First-principles data

* UPtGe (Imm2), (100) surface, 4.3 Å film: DFT (PBEsol) work function 4.07 eV
* ScZr2Au6 (C2/m), (100) surface, 8.6 Å film: r2SCAN meta-GGA work function 3.77 eV